orthorhombic Al2LiNaSe4 (C2221); DFT-PBEsol; calculated direct band gap 2.519 eV
tetragonal In4YN5 (I4/m), +1.5% biaxial strain in the (001) plane, other dimensions held; DFT (LDA); directional harmonic mean hole mass ⟨1/mh*⟩⁻¹ 0.552 m0
CaZn2PBi (Pmmm); PET-MAD-S 1.6 (machine-learned potential); bulk modulus B0 54 GPa
orthorhombic MoTiSi2 (Pmmm); DFT-PBE; density of states N(E) averaged over approximately EF ± 0.2 eV 0.566 states/eV per atom; Fermi-surface average of vF 4.778 10⁵ m/s
tetragonal Ag2CuCo (P4/mmm); DFT-r2SCAN; density of states N(E) averaged over approximately EF ± 0.2 eV 0.420 states/eV per atom; Fermi-surface average of vF 5.620 10⁵ m/s; spin polarization P close to the Fermi level -33.85 %; maximum site-projected spin moment 2.058 μ_B
In2GaAl3P2N4 (P1), +3.6% biaxial strain in the (001) plane, other dimensions held; DFT-PBE; mean nearest-neighbour (NN) spacing 2.093 Å; d_min(Ga–first shell) 1.996 Å; maximum distance from Ga to its first-shell neighbors 2.340 Å
hexagonal Co6NbGe6 (P6/mmm); DFT (LDA); density of states N(E) averaged over approximately EF ± 0.4 eV 0.785 states/eV per atom
tetragonal BaMnSbBi (I4/mmm); DFT-r2SCAN (remark: doubtful: it includes the strain energy of another functional's geometry); formation energy per atom -0.79 eV atom⁻¹
tetragonal YScN2 (P4/mmm); DFT-r2SCAN; directional harmonic mean hole mass ⟨1/mh*⟩⁻¹ 0.363 m0; Voigt–Reuss–Hill shear modulus 142.7 GPa; Hill-averaged Young's modulus 340.9 GPa; c11 376.7 GPa; c12 83.92 GPa
rhombohedral In2PAs (R3m), +1.5% biaxial strain in the (0001) plane; PET-OMat-S (machine-learned potential); strain-induced change in total energy 4.616 meV per atom; avg. in-plane stress (+ = tension) 1.679 GPa
NiAs-type platinum monobismuthide; DFT-PBEsol; density of states N(E) averaged over approximately EF ± 0.2 eV 0.459 states/eV per atom; Fermi-surface average of vF 9.244 10⁵ m/s
monoclinic MoWTe4 (C2/m), -0.75% uniaxial strain along [010]; TASK (remark: doubtful); electron effective mass m* 0.50 m0
tetragonal NbBiPb2O6 (I4/m); HSE06@PBE; calculated direct band gap 2.792 eV
CdI2-type palladium ditelluride, at 6 GPa; BLYP (remark: without LO-TO splitting); top zone-centre optical mode 176 1/cm
hexagonal Ni2ThH2 (P6/mmm); DFT-r2SCAN; formation energy per atom -0.39 eV atom⁻¹
cubic Cs2IBr (Fm-3m), +1.6% biaxial strain in the (001) plane; SevenNet-0 (machine-learned potential) (remark: without LO-TO splitting); top zone-centre optical mode 62 1/cm